Computed values

| formula | space group | functional | orientationally averaged effective hole mass (harmonic average) [m_e] |
|---|---|---|---|
| trigonal Sn₂As₂STe₄ | #164 | r2SCAN-L | 0.125 |
| tetragonal Zn₄Se₂STe | #121 | WC+SOC | 0.213 |
| triclinic BaBTe₃ | #1 | mBEEF | 1.376 |
| Si2SeO3 | C2 | DFT (LDA) | 2.311 |
| tetragonal AgTlTe | #129 | WC | 0.435 |
| Sn3S5Se | R3 | r2SCAN+SOC | 1.125 |
| W2S3Te | Pm | r2SCAN+rVV10 | 0.849 |
| monoclinic ordered ZnTe₀.₂₅S₀.₇₅ | #6 | optB86b-vdW | 0.322 |